Calculated properties

## Rh8Ge (space group I4/mmm, #139)
PET-OMat-S (machine-learned potential) results
single-crystal elastic constant C44: 119.3 GPa
Poisson's ratio (Voigt–Reuss–Hill average): 0.323
polycrystalline longitudinal elastic wave velocity v_l: 5.475 km/s
transverse acoustic velocity v_T in polycrystalline form: 2.799 km/s
Debye temperature from elastic wave velocities: 386.1 K

## Ge7Si2C (space group R3m, #160)
PET-OMat-S (machine-learned potential) results
single-crystal elastic constant C44: 43.54 GPa
Poisson's ratio (Voigt–Reuss–Hill average): 0.245
Vickers hardness (empirical model): 6.511 GPa
polycrystalline longitudinal elastic wave velocity v_l: 5.242 km/s
transverse acoustic velocity v_T in polycrystalline form: 3.046 km/s
Debye temperature from elastic wave velocities: 367.1 K